Simulation summary

1. CCCHCC adsorbed on RuAl(110) exposing both Al and Ru atoms: rev-vdW-DF2 shortest bond from adsorbate C to surface Al 1.99 Å, shortest bond from adsorbate C to surface Ru 1.99 Å, longest C-C bond length within the adsorbate 1.45 Å, C-H bond length within the adsorbate 1.10 Å
2. aqueous-phase hydrolysis of the Cd-Se linkage by H₃O⁺ in the Cd(OH)(H₂O)₂-SeH cluster representing CdSe, 3 more waters included explicitly, 1 mol dm⁻³ etchant, proceeds by hydrolysis: ωB97M-V/C-PCM//B3LYP-D4 (remark: this method missed its lab check; includes the metal's uptake of water; the metal may hold too few waters) Gibbs energy of the reactant complex relative to the separated reactants (25 °C) -72.3 kJ/mol, Gibbs energy of the product complex relative to the separated reactants (25 °C) -19.2 kJ/mol
3. amorphous indium gallium zinc oxide with an atomic ratio of In:Ga:Zn = 5:1:3, In atom (bonded to 5 O; 3.53 Å from the defect) at an O vacancy (charge +2; the missing O was bonded to 3 In and 1 Zn; nearest metals Zn at 2.2 Å, In at 2.4 Å, In at 2.5 Å, In at 2.6 Å and In at 3.0 Å): r²SCAN (remark: not checked against measurements; a learned potential made the glass; without the cell's charged background, about 0.2 eV higher per unit of positive charge; with the core hole its sign may differ) initial-state In 1s binding-energy shift (relative to its element's mean in the defect-free film) 0.23 eV, initial-state In 1s binding-energy shift (relative to the same atom without the defect) 0.37 eV
4. gaseous La(vinyl)3⁻, doublet, anion of: trivinyllanthanum: ωB97X-D3(BJ) Hirshfeld charge on the La atom 0.24 e, least positive Hirshfeld charge on one vinyl ligand -0.42 e, most positive Hirshfeld charge on one vinyl ligand -0.40 e, Hirshfeld spin population on the La atom 0.82, lowest Hirshfeld spin population on one vinyl ligand 0.03, highest Hirshfeld spin population on one vinyl ligand 0.08
5. HI on the Al-terminated (110) surface of Al₃Ta precovered with 6.5 I/nm², lateral cell area: 1.4 nm²: rev-vdW-DF2 (remark: the layer has a lower arrangement that the search missed) net Bader charge on the adsorbate -0.03 e, work function change on adsorption 0.11 eV, highest harmonic wavenumber of the adsorbate 1973 cm-1
6. a-Si:H with 10 at.% H (H₁₂Si₁₀₈ model), reaction Si-Si + CH3OH → Si-OCH3 + H-Si of one molecule with one Si-Si bond, at one 2.45 Å bond picked for a low transition state, with the attacked Si bonded to 1 H and 3 Si, and the leaving Si to 4 Si at angles of 109°, 119° and 122° to the bond: r²SCAN+rVV10 (remark: not checked against measurements; a learned potential made the glass; some cells of the glass have a lower form) energy of the molecule beside the bond before it reacts (relative to the free gas and the empty glass) -0.56 eV
7. MoN (space group Pnma), interstitial P, most stable site, P takes a site of N and pushes that atom out, P next to 6 Mo and 7 N, host N displaced off the lattice sites: r²SCAN shortest P-Mo distance 2.33 Å, shortest P-N distance 2.73 Å, distance of P from the nearest ideal N site (a vacated one) 0.03 Å
8. gas-phase reaction RuOF₄ + CH₃CH(CH₃)OH → RuO(CH₃CH(CH₃)O)F₃ + HF: transition-state theory with Eckart tunneling on r²SCAN-D4//ωB97X-D3(BJ) (remark: the same calculation in ωB97M-V missed its lab check on rates; overstated, as the saddle lies below the reactants) log10 of the rate constant in cm³ molecule⁻¹ s⁻¹ (100 °C, high-pressure limit) -11.1, log10 of the rate constant in cm³ molecule⁻¹ s⁻¹ (200 °C, high-pressure limit) -12.0, log10 of the rate constant in cm³ molecule⁻¹ s⁻¹ (300 °C, high-pressure limit) -12.5, log10 of the rate constant in cm³ molecule⁻¹ s⁻¹ (400 °C, high-pressure limit) -12.9
9. lithium- and titanium-codoped wurtzite AlN, with 2.08% and 4.17% of cation sites occupied, respectively, zero stress, single Al₄₅Ti₂LiN₄₈ SQS, homogeneous polarization switching via the nonpolar h-BN-like phase: r²SCAN+rVV10 (remark: not checked against measurements) switching barrier 177.1 meV per formula unit, energy of the reversed state relative to the start, with the dopants left in place -1.1 meV per formula unit, spontaneous polarization (half the charge switched along c) 132.8 μC/cm²
10. single O₂ molecule on suspended graphene with one H-terminated nanopore (one six-atom ring missing, one H on each of 6 rim atoms): transition-state theory on r²SCAN+rVV10 (remark: not checked against measurements; the gas may also react with the sheet; rough, by a factor of ten or more; no tunnelling) log10 of the rate of crossing the barrier through the sheet in s⁻¹ (per opening, from the gas at 1 bar, 25 °C) -13.1, log10 of the prefactor for crossing the barrier through the sheet in s⁻¹ (per opening, from the gas at 1 bar, 25 °C) 4.2, log10 of the rate of crossing the barrier through the sheet in s⁻¹ (per opening, from the gas at 1 bar, 400 °C) -3.1, log10 of the prefactor for crossing the barrier through the sheet in s⁻¹ (per opening, from the gas at 1 bar, 400 °C) 4.6
11. gallium zinc oxide (amorphous, 1 Ga per 1 Zn), Zn atom (neighbours O at 1.89, 2.02, 2.06 and 2.15 Å; nearest metal Ga at 2.80 Å; 2.44 Å from the defect) at interstitial H (charge +1; as a hydroxyl; nearest metals Zn at 2.4 Å, Zn at 2.5 Å, Zn at 2.5 Å, Ga at 3.0 Å and Zn at 3.0 Å): LAK on r²SCAN geometries (remark: such values missed their lab check; a learned potential made the glass) quadrupole coupling C_Q of ⁶⁷Zn -25.4 MHz, field-gradient asymmetry η 0.57
12. single Mg adatom at a densely packed step edge of Al(100): transition-state theory on RPBE with r²SCAN+rVV10's prefactor (remark: the same calculation in r2SCAN+rVV10 missed its lab check on barriers) rate per path of descending the step by a hop (25 °C) 38000 s⁻¹, rate per path of descending the step by a hop (100 °C) 1.8e+06 s⁻¹, rate per path of descending the step by a hop (250 °C) 1.5e+08 s⁻¹, rate per path of descending the step by a hop (400 °C) 1.7e+09 s⁻¹
13. InAs (space group F-43m), under a constant hydrostatic pressure of 8 GPa, in shear on (111) along [11-2], other stresses relaxed, stress and strain counted from the hydrostatic state: GGA-PBEsol true shear stress (at 21% shear strain) 1.90 GPa, true shear stress (at 24.5% shear strain) 1.86 GPa
14. H interstitial near the Si(001) interface with HfSiO₄, 0.2 Å into the amorphous HfSiO4 from interface 1, the upper (001) face of Si against HfSiO4, bonded to 1 Hf + 1 Si at charge +1, bonded to 1 Si at charge -1: HSE (remark: one site in one model; one charge is only metastable; includes a wider rearrangement of the stack; its rebonding leaves an atom further out short of a bond; not converged with the cell's size; this method missed its lab check) transition level above valence band of Si (+1/0) 2.06 eV, transition level below conduction band of Si (+1/0) -0.93 eV, transition level above valence band of amorphous HfSiO4 (+1/0) 4.82 eV, transition level below conduction band of amorphous HfSiO4 (+1/0) 1.08 eV
15. gaseous ZrO, name: zirconium monoxide: r²SCAN-D4//ωB97X-D3(BJ) (remark: a ground state's spin is unsure) adiabatic electron affinity 1.08 eV
16. Sb₂Te₃ (antimony(III) telluride) (space group R3̄m, rhombohedral), tetradymite structure, shear on the (0001) plane in the [11̄00] direction, all other stress components relaxed: r²SCAN+rVV10 (remark: not checked against measurements) engineering shear strain at the peak stress 5.2 %
17. inward diffusion of P at the Rh(100) surface, 1.7 P atoms/nm², from its most stable site on the surface to that 2.15 to 4.3 Å deep: rev-vdW-DF2 + harmonic transition-state theory (remark: not checked against measurements; the saddle leads to a state with a displaced host atom) log10 of the rate constant in s⁻¹ (200 °C) -26.4, log10 of the rate constant in s⁻¹ (300 °C) -19.6, log10 of the rate constant in s⁻¹ (400 °C) -14.9
18. the reaction Ti(CH3)Cl3* + H* → Ti(CH3)Cl2* + HCl* on Al-terminated Al3Ti(110) precovered with 17.1 H per nm², 1.4 nm² cell: r²SCAN+rVV10//rev-vdW-DF2 (remark: the same calculation in rev-vdW-DF2 missed its lab check on clean surfaces' barriers; the barrier may be too high, as the path starts above the reactants' lowest state; the surface itself rearranges; the layer rearranges into a higher form than its reference, and a lower one may exist; the search may have missed a lower arrangement of the layer; a lower path, on which other bonds change too, may exist) activation barrier from the separately adsorbed reactants 2.41 eV
19. fluorinated m-HfO₂(1̄11) with 18.3 F/nm², reaction Hf* + F* + C2H6(g) → Hf(C2H5)* + HF(g) at a top Hf atom (originally bonded to 6 F; already out on the surface, 6.3 Å from its lattice site), on a reconstructed surface, cell area 1.31 nm²: rev-vdW-DF2//r²SCAN+rVV10 (remark: not checked against measurements; the surface has many rebuilt forms, and lower ones may exist; the surface is metastable, as it has a lower form) reaction energy of the ligand's uptake 2.33 eV
20. amorphous indium gallium zinc oxide with an atomic ratio of In:Ga:Zn = 10:1:1, O atom (bonded to 4 In at 2.10 to 2.37 Å), quenched sample no. 7, free of defects: LAK on r²SCAN geometries (remark: such values missed their lab check; a learned potential made the glass) quadrupole coupling C_Q of ¹⁷O 1.91 MHz
21. O2 adsorbed on hydroxylated α-Al2O3(0001), with 5.1 terminal OH and 5.1 bridging OH per nm², coverage 0.73 per nm², intact: RPBE-D3//r²SCAN+rVV10 (remark: not checked against measurements) adsorption energy (negative if bound) -0.07 eV
22. aqueous oxidation of the Si-B bond of Si(OH)3-BH3⁻ (a cluster model of boron-doped silicon) by H2O2, 3 extra explicit H2O, [etchant] = 1 M, multistep oxidation, not the lowest path found: ωB97M-V/C-PCM//B3LYP-D4 (remark: this method missed its lab check) Gibbs energy barrier at 25 °C (largest rise from the reactants or any minimum reached first) 146.6 kJ/mol
23. gallium zinc oxide (amorphous, 2 Ga per 1 Zn), Ga atom (bonded to 4 O; 3.34 Å from the defect) at an O vacancy with one H 2.6 Å away (charge -1; as H on metal; the missing O was bonded to 3 Ga; the metals nearest to the vacant site are Ga at 1.4 Å, Ga at 1.6 Å, Ga at 2.2 Å, Ga at 3.4 Å and Zn at 3.4 Å): r²SCAN (remark: not checked against measurements; a learned potential made the glass; metals trap two of the electrons; without the cell's charged background, about 0.2 eV higher per unit of positive charge; with the core hole its sign may differ) initial-state Ga 1s binding-energy shift (relative to its element's mean in the defect-free film) 0.06 eV, initial-state Ga 1s binding-energy shift (relative to the same atom without the defect) -0.19 eV
24. gallium zinc oxide (amorphous, 1 Ga per 5 Zn), O atom (bonded to 4 Zn; 3.66 Å from the defect) at an O vacancy (charge +2; the missing O was bonded to 1 Ga and 2 Zn; nearest metals Zn at 2.0 Å, Zn at 2.7 Å, Ga at 2.7 Å, Zn at 2.8 Å and Zn at 3.0 Å): r²SCAN (remark: such values missed their lab check; a learned potential made the glass; includes a lasting rearrangement of the glass) quadrupole coupling C_Q of ¹⁷O -1.46 MHz, field-gradient asymmetry η 0.66
25. GeSe (amorphous), one He atom: transition-state theory on rev-vdW-DF2 on r²SCAN+rVV10 geometries (remark: not checked against measurements; a learned potential made the glass; uncertain by an order of magnitude or more; a real film may be far more permeable) log10 of the permeability in mol/(m s Pa) (dilute gas, 25 °C, median over 5 cells) -25.2, log10 of the permeability in mol/(m s Pa) (dilute gas, 200 °C, median over 5 cells) -20.8, log10 of the permeability in mol/(m s Pa) (dilute gas, 400 °C, median over 5 cells) -18.6
26. Se-substituted polar orthorhombic HfO₂ (Pca2_1) with Se on 1.56% of the anion sites, no applied stress, Hf₃₂O₆₃Se supercell, polarity inversion in 32 f.u. via the lowest-energy unconstrained route found: r²SCAN+rVV10 (remark: not checked against measurements) switching barrier 44.9 meV per formula unit
27. beta-Ga2O3 (space group C2/m), Be on Ga's site next to Ge on Ga's site, charge +1, spin 1/2, on the Ga site with 4 O at a mean 1.84 Å and the Ga site with 4 O at a mean 1.84 Å, about C1 symmetry, nucleus: Ga with 6 O at 1.91 to 2.09 Å, 2.09 Å from the atom with the most spin: HSE (remark: the isotropic part lacks core polarization) isotropic ⁶⁹Ga hyperfine coupling a -51.6 MHz, axial ⁶⁹Ga hyperfine coupling b (A∥ = a + 2b) -0.91 MHz
28. KTaO₃ (KTO) (space group Pm3̄m, cubic), cubic perovskite, [110] uniaxial-stress tensile loading, transverse and shear stresses relaxed: r²SCAN (remark: run without spin, though a magnetic state lies lower at the highest stress; past the first instability in r2SCAN) strain energy (at 30% tensile strain) 800.6 meV/atom, strain energy (at 32.5% tensile strain) 911.7 meV/atom, strain energy (at 35% tensile strain) 1025.1 meV/atom, strain energy (at 37.5% tensile strain) 1139.7 meV/atom, strain energy (at 40% tensile strain) 1254.1 meV/atom, strain energy (at 42.5% tensile strain) 1367.6 meV/atom
29. indium gallium oxide (amorphous, 1 In per 2 Ga), Ga atom (bonded to 5 O; 2.39 Å from the defect) at an O vacancy holding two H (charge +2; as one H on metal and a hydroxyl; the missing O was bonded to 2 In and 1 Ga; nearest metals Ga at 1.9 Å, In at 2.7 Å, Ga at 3.0 Å, Ga at 3.2 Å and In at 3.4 Å): r²SCAN (remark: such values missed their lab check; a learned potential made the glass) quadrupole coupling C_Q of ⁷¹Ga 20.5 MHz, field-gradient asymmetry η 0.45
30. amorphous Ru₃₆Mo₂₄N₄₀ (a-Ru₃₆Mo₂₄N₄₀), formed by rapid cooling of the melt: GGA-PBEsol (remark: some light atoms bonded to each other; not fully relaxed; a learned potential made the glass) typical distance from Mo to the nearest Mo 2.84 Å, typical distance from Mo to the nearest Ru 2.67 Å, typical distance from Mo to the nearest N 1.98 Å, typical distance from Ru to the nearest Ru 2.59 Å, typical distance from Ru to the nearest N 1.98 Å, typical distance from N to the nearest N 2.64 Å
31. vacuum-separated ZrO₂ (010) slab containing 6 cation planes and constructed from the non-centrosymmetric orthorhombic structure (space group Pca2_1), polar axis [001], HF-covered surfaces (2 HF/27 Å² each): r²SCAN+rVV10 (remark: not checked against measurements; sensitive to the arrangement of H) magnitude of the difference between its faces' vacuum levels 0.00 eV
32. acetic acid adsorbed on bare Nb(110), coverage 0.81 per nm², intact: r²SCAN+rVV10 in VASP (remark: this method missed its lab check; at best metastable, as a reacted form is lower in r2SCAN+rVV10) adsorption energy (negative if bound) -2.55 eV